| Compound | Space group | Case | Method | Surface energy σ [J m-2] |
|---|---|---|---|---|
| Cs₂NaAs₃O₉ | No. 146 | (31̄2̄1) surface | r2SCAN | 0.25 |